With rev-vdW-DF2//r2SCAN+rVV10, we obtain for the reaction Ru(dmbd)(CO)3 → Ru(dmbd)(CO)2* + CO* (Ru(dmbd)(CO)3 = tricarbonyl(2,3-dimethylbutadiene)ruthenium) at a full inhibitor layer of acetylacetone (enol) (bound by Hacac → C5H7O2* + ½ H2; 2.5 per nm²) on clean Ru(0001) (1.57 nm² cell) (remark: not checked against measurements; the inhibitors move aside, over an unknown barrier; the top may be a constrained point on the way into the layer) a transition-state energy (relative to the separated reactants) of 1.23 eV.

Calculations on the reaction RuCpEt(CO)2 → RuC9H10O2* (in which the surface's Si-N bond parts; RuCpEt(CO)2 = dicarbonyl(cyclopentadienyl)(ethyl)ruthenium) at a full inhibitor layer of acetylacetone (enol) (bound by Hacac + NH2* → C5H7O2* + NH3; 3.4 per nm²), less one molecule per cell, on NH2/NH-terminated amorphous Si3N4 (4.3 NH2/nm², 4.3 NH/nm²) (1.16 nm² cell) with ωB97M-V//r2SCAN+rVV10 (remark: not checked against measurements; its edge-sharing tetrahedra may be unusually reactive; one patch of a glass that a learned potential made; the slab has a lower form) yield a transition-state energy (relative to the separated reactants) of 1.32 eV, an activation barrier (from the adsorbed state) of 2.25 eV, a shift of the transition-state energy by the inhibitor (inhibited less uninhibited surface, each at its best site) of 0.88 eV and a reaction energy (from the separated reactants to the adsorbed products) of 0.64 eV.

Calculations on the reaction [C2H3O2]* + Mo(C6H6)2 → [C2H3O2]Mo(C6H6)* + C6H6 at a full inhibitor layer of acetic acid (bound by AcOH → C2H3O2* + ½ H2; 7.4 per nm²) on clean W(110) (1.48 nm² cell) with r2SCAN+rVV10 (remark: not checked against measurements; a lower path may exist; a structure isn't fully relaxed; from a constrained structure, not a true saddle) yield a transition-state energy (relative to the separated reactants) of 2.15 eV.

With optB88-vdW//r2SCAN+rVV10, we obtain for the reaction O-H* + RuCpEt(CO)2 → O-RuEt(CO)2* + CpH (RuCpEt(CO)2 = dicarbonyl(cyclopentadienyl)(ethyl)ruthenium) at a full inhibitor layer of (dimethylamino)trimethylsilane (bound by SiMe3(NMe2) + H* → SiC3H9* + C2H7N; 0.7 per nm²) on methylated amorphous SiO2 with 2.8 Si-CH3/nm² and 1.4 OH/nm² (model of SiOCH) (1.45 nm² cell) (remark: not checked against measurements; one patch of a glass that a learned potential made; the slab may have a lower form) a transition-state energy (relative to the separated reactants) of 0.74 eV, an activation barrier (from the adsorbed state) of 1.57 eV, a shift of the transition-state energy by the inhibitor (inhibited less uninhibited surface, each at its best site) of 0.47 eV, a reaction energy (from the separated reactants to the adsorbed products) of 0.26 eV and a reaction energy (from the separated reactants to the separated products) of 1.24 eV.

With rev-vdW-DF2//r2SCAN+rVV10, we obtain for the reaction Hf(NMe2)4 → C8H23HfN4* + H* (by C-H scission; Hf(NMe2)4 = tetrakis(dimethylamido)hafnium) at a full inhibitor layer of butanethiol (bound by BuSH → C4H9S* + ½ H2; 5.6 per nm²) on bare Cu(110) (1.08 nm² cell) (remark: not checked against measurements; a surface atom is drawn up, over an unknown barrier; from a constrained structure, not a true saddle; the inhibitors move aside, over an unknown barrier) a transition-state energy (relative to the separated reactants) of 3.14 eV and an activation barrier (from the adsorbed state) of 3.61 eV.

With PBE0-D3(BJ) on r2SCAN+rVV10 geometries, we obtain for the reaction Si-O + H2 → Si-H + H-O of one molecule with one Si-O bond in low-k organosilicate glass (SiCOH) with a 1:3 CH3:Si ratio (Si30C10O55H30 supercell) (mean over 3 typical bonds) (remark: barely checked against measurements; the glass is a bond-switching model; probably about 0.2 eV too low, to judge by coupled cluster on molecules) a transition-state energy (relative to the free gas and the empty glass) of 2.59 eV and an activation barrier (from the molecule's lowest state beside the bond) of 2.70 eV.

Calculations on the reaction O-[C4H12NSi]* + HfCl4 → O-HfCl3* + [C4H12NSi]Cl at a full inhibitor layer of bis(dimethylamino)dimethylsilane (bound by SiMe2(NMe2)2 + H* → SiC4H12N* + C2H7N; 1.7 per nm²), less one molecule per cell, on a-HfO2 slab with 6.7 surface OH per nm² (1.19 nm² cell) with optB88-vdW//r2SCAN+rVV10 (remark: not checked against measurements; from a constrained structure, not a true saddle; one patch of a glass that a learned potential made; other bonds change too) yield a transition-state energy (relative to the separated reactants) of -0.29 eV and an activation barrier (from the adsorbed state) of 1.77 eV.

Calculations on the reaction MoCl5 → MoCl4* + Cl* at a full inhibitor layer of (dimethylamino)trimethylsilane (bound by SiMe3(NMe2) → SiC5H14N* + ½ H2; 0.9 per nm²) on bare (010) surface plane of NiSi (Pnma indexing, shortest cell edge along b) (1.13 nm² cell) with optB88-vdW//r2SCAN+rVV10 (remark: not checked against measurements; an unconfirmed saddle; the slab has a lower form) yield a transition-state energy (relative to the separated reactants) of -3.26 eV.

Calculations on the reaction MoCl5 → MoCl4* + Cl* at a full inhibitor layer of trichloro(propyl)silane (bound by Si(nPr)Cl3 + H* → SiC3H7Cl2* + HCl; 2.7 per nm²), less one molecule per cell, on a-Al2O3 slab with 7.2 surface OH per nm² (1.11 nm² cell) with r2SCAN+rVV10 (remark: not checked against measurements; one patch of a glass that a learned potential made; the slab has a lower form) yield a transition-state energy (relative to the separated reactants) of -0.18 eV, an activation barrier (from the adsorbed state) of 1.20 eV, a shift of the transition-state energy by the inhibitor (inhibited less uninhibited surface, each at its best site) of 1.58 eV and a reaction energy (from the separated reactants to the adsorbed products) of -0.62 eV.

Calculations on the reaction [C4H10O3P]H* + Hf(NMe2)4 → [C4H10O3P]Hf(NMe2)3* + HNMe2 (Hf(NMe2)4 = tetrakis(dimethylamido)hafnium) at a full inhibitor layer of butylphosphonic acid (bound by BuPO3H2 + OH* → PC4H10O3* + H2O; 3.4 per nm²) on a-TiO2 slab with 4.1 surface OH per nm² (1.46 nm² cell) with HSE06-D3(BJ)//r2SCAN+rVV10 (remark: not checked against measurements; from a constrained structure, not a true saddle; one patch of a glass that a learned potential made) yield a transition-state energy (relative to the separated reactants) of -1.11 eV.

Calculations on the reaction C5H14NSi* + H2O → SiMe3(NMe2) + OH* at a full inhibitor layer of (dimethylamino)trimethylsilane (bound by SiMe3(NMe2) → SiC5H14N* + ½ H2; 2.0 per nm²) on bare Mo(110) (1.54 nm² cell) with optB88-vdW//r2SCAN+rVV10 (remark: r2SCAN+rVV10 missed its lab check on layers' densities and losses) yield a transition-state energy (relative to the separated reactants) of 0.16 eV, a reaction energy (from the separated reactants to the adsorbed products) of -0.81 eV, a reaction energy (from the separated reactants to the separated products) of 0.39 eV, a reaction energy (from the separated reactants to the separated products, with the surface annealed) of -0.07 eV and a desorption energy of the gaseous product of 1.19 eV.

Calculations on the reaction Si-O + H2O → Si-OH + H-O of one molecule with one Si-O bond in a-La2Si2O7 (lowest found in a search over such bonds) with PBE0-D3(BJ) on r2SCAN+rVV10 geometries (remark: barely checked against measurements; a learned potential made the glass; probably about 0.2 eV too low, to judge by coupled cluster on molecules; the search is unsure in glasses with a metal; the attacked bond doesn't fully break) yield a transition-state energy (relative to the free gas and the empty glass) of 0.34 eV.

Calculations on the reaction MoCl4* + H2 → MoHCl3* + HCl on TiN(111), with a full layer of O in the places of the next N, and H on one O in three, carrying the product of O-H* + MoCl5 → O-MoCl4* + HCl (0.93 nm² cell) with rev-vdW-DF2//r2SCAN+rVV10 (remark: not checked against measurements; a higher saddle may lie on the way; an unconfirmed saddle; the precursor's own reaction is doubtful) yield a transition-state energy (relative to the separated reactants) of 0.96 eV.